Q: What does r²SCAN give for Sc₂Zr₂Ge₃Se in Cmcm?
A: The heat of formation is -1.12 eV/atom.

Q: What does r2SCAN+rVV10 give for Na₂SeS₄ in P2₁/c?
A: The heat of formation is -0.57 eV/atom.

Q: What does optB86b-vdW give for MgAl2Se4 in R-3m?
A: The heat of formation is -0.98 eV/atom.

Q: What does HSEsol give for Cu₆Cd₆Al₅GeS₁₈ in Pm?
A: The heat of formation is -0.81 eV/atom.